Simulation summary

V_Si near the SiO₂/Si₀.₅Ge₀.₅(001) interface (Si₀.₅Ge₀.₅ strain-relaxed) (d_int = 3.3 Å in Si₀.₅Ge₀.₅ (interface #2), 1NN shell: 2 Ge, 2 Si) was studied in HSE06 (remark: one site in one model; shallow levels aren't counted; a nearby site is lower; a lower state of another sort isn't counted; includes a wider rearrangement of the stack), where its preferred charge state in the p-type limit (Fermi level at the Si₀.₅Ge₀.₅ VBM) equals 0.00 e and its q (EF at Si₀.₅Ge₀.₅ CBM) equals -2 e.